Simulation summary

r2SCAN+rVV10 predicts that Pb3ZrO5 [P-1, No. 2] has a formation energy of -2.04 eV per atom.

r2SCAN+U predicts that MoReO6 [Pn-3] has a formation energy of -1.86 eV per atom.

r2SCAN gives CaCoCrWSe6 [P-1] a formation energy of -0.84 eV per atom.

r2SCAN gives Sr2AlIrS5 [Pca2_1, No. 29] a formation energy of -1.52 eV per atom.

r2SCAN+U+rVV10 predicts that anatase (TiO2) (NM calculation) has a formation energy of -3.30 eV per atom. When TiO2 (anatase, I41/amd) is measured, the formation enthalpy is -939.7 kJ/mol (298 K).

HSE06 predicts that Mg2AsBr [I-42d, No. 122] has a formation energy of -0.92 eV per atom.

r2SCAN predicts that Be4BN [I4_1/amd, No. 141] has a formation energy of -0.34 eV per atom.

r2SCAN gives CrB2 [R-3m, No. 166] a formation energy of -0.34 eV per atom. When CrB2 (C32, hexagonal, P6/mmm) is measured, the formation enthalpy is -31 kcal/mol.